First-principles data

calcium iron oxide (Ca₂Fe₇O₁₁) in C2/m by r²SCAN+U => calculated density 5.03 g cm⁻³, energy relative to competing phases 13 meV/atom
lithium gadolinium copper oxide (LiGd₄CuO₈) in Cmmm by r²SCAN => calculated density 7.75 g cm⁻³, energy relative to competing phases 11 meV/atom, cohesive energy per atom 6.18 eV atom⁻¹
silver niobium selenide (AgNb₂Se₄) in Pmc2₁ by r²SCAN+rVV10 => calculated density 6.37 g cm⁻³, energy relative to competing phases 34 meV/atom, cohesive energy per atom 4.76 eV atom⁻¹
β-Cu2V2O7 in C2/c by r²SCAN+U => calculated density 3.85 g cm⁻³, energy relative to competing phases -6 meV/atom; vs measured: density 3.869 g/cm³ (β (ziesite), calculated from X-ray cell)
zircon-type DyVO₄ by r²SCAN+rVV10 => calculated density 5.84 g cm⁻³, energy relative to competing phases -195 meV/atom
Sr3Fe2MoO9 in C2/m by r²SCAN => calculated density 5.59 g cm⁻³, energy relative to competing phases 9 meV/atom, cohesive energy per atom 5.58 eV atom⁻¹
CdBe2Se3 in Fdd2 by r²SCAN+rVV10 => calculated density 5.02 g cm⁻³, energy relative to competing phases 47 meV/atom, cohesive energy per atom 3.69 eV atom⁻¹
neodymium manganese germanide (NdMn₆Ge₆) in P6/mmm by r²SCAN => calculated density 7.78 g cm⁻³, energy relative to competing phases 90 meV/atom, total DOS at the Fermi energy 0.35 per eV per atom
Sb₂Se₃ in P2₁/c by r²SCAN+rVV10 => calculated density 5.57 g cm⁻³, energy relative to competing phases 25 meV/atom, cohesive energy per atom 3.00 eV atom⁻¹; vs measured: Sb2Se3 (Pnma): cohesive energy 2.82 eV per atom (heats of formation); Sb2Se3 (orthorhombic, Pnma): density 5.81 g/cm³
Fe₇Al₃ intermetallic in R-3m by r²SCAN+rVV10 => calculated density 6.47 g cm⁻³, energy relative to competing phases 72 meV/atom, cohesive energy per atom 4.70 eV atom⁻¹, total DOS at the Fermi energy 0.97 per eV per atom
CdGaON in Pca2₁ by r²SCAN => calculated density 6.56 g cm⁻³, energy relative to competing phases 51 meV/atom, cohesive energy per atom 3.82 eV atom⁻¹
BaSrO2 in R-3m by r²SCAN => calculated density 5.57 g cm⁻³, energy relative to competing phases 23 meV/atom, cohesive energy per atom 5.21 eV atom⁻¹